Calculated properties

| Crystal | Case | Method | Remark | Zr 3d5/2 binding energy (referenced to the vacuum level of the adsorbate-free surface, calibrated to one measured line) [eV] |
|---|---|---|---|---|
| ZrO2(-111) (monoclinic, clean surface) | surface Zr atom (bonded to 6 O, and to S of the adsorbate; 1.3 Å below the adsorbate-free surface's top heavy atom) beside reacted BuSH (split into C4H9S (on Zr) and H (on O)), coverage 0.75 per nm² | r2SCAN ΔSCF on r2SCAN+rVV10 geometries | its lab check passed, but had no case like this; its calibration, in a metal, may not carry over; other products may be lower; less sure for a transition metal in a compound | 186.49 |